We ran MACE-MPA-0 (machine-learned potential) on a neutral vacant scandium site (VSc) (site 2 of 2) in tetragonal AlN4Sc3 (P4/mmm, #123) (32-atom supercell, referenced to the pure elements) and found that its formation energy is 8.29 eV.
We ran vdW-DF-cx on a neutral vacant copper site (VCu) in cuprite (Cu2O) (oxygen-rich, 24 atoms/cell) (remark: doubtful: it includes the strain energy of another functional's geometry) and found that its formation energy is 0.05 eV.
We ran PBEsol on a neutral vacant oxygen site (VO) in anatase HfO2 (oxygen-rich, 30 atoms/cell) (remark: doubtful: it includes the strain energy of another functional's geometry) and found that its formation energy is 6.97 eV.
We ran PBE on a neutral vacant germanium site (VGe) in tetragonal AlAsGeSe (P4/mmm, #123) (32-atom supercell, referenced to the pure elements) and found that its formation energy is 0.00 eV.
We ran PBEsol on a neutral vacant aluminum site (VAl) in cubic AlGa3N4 (P-43m, #215) (32-atom supercell, referenced to the pure elements) and found that its formation energy is 9.32 eV.
When a neutral Zn vacancy (site 3 of 3) in Zn3In2S6 (P3m1) (33-atom cell, from the pure elements) is calculated with r2SCAN+D3(BJ), the formation energy is 2.65 eV.
We ran PBEsol on the neutral vacancy (VAg) in 3C-Ag (27-atom supercell, referenced to the pure elements) and found that its formation energy is 1.08 eV. In experiments on Ag (Fm-3m), the vacancy formation energy is 1.1 eV (average of experimental values).
We ran LDA on a neutral Bi vacancy in ScBiAl2O6 (R3) (40-atom cell, from the pure elements) (remark: doubtful: it includes the strain energy of another functional's geometry) and found that its formation energy is 6.34 eV.
When a neutral Al-on-Sb antisite (site 5 of 7) in InGa4Al2Sb7 (P1) (28-atom cell, from the pure elements) is calculated with PBE, the formation energy is 1.61 eV.
We ran r²SCAN on a neutral Al vacancy (next to 8 Al, 2 Mo and 2 Ti) in TiMoAl6 (C2/m) (24-atom cell, from the pure elements) and found that its formation energy is 1.92 eV.
We ran PBE on a neutral vacant indium site (VIn) in CuPt-ordered GaInSb2 (28-atom supercell, referenced to the pure elements) and found that its formation energy is 2.11 eV.
When a neutral O interstitial in PbWO4 (C2/c) (24-atom cell, from the pure elements) is calculated with revTPSS (remark: doubtful: it includes the strain energy of another functional's geometry), the formation energy is 1.52 eV.